FeTi2O4 (Fd-3m): theory against experiment

Lattice constant a. Calculations give 8.403 Å with GGA-PBEsol. Measurements give 8.47 Å (spinel).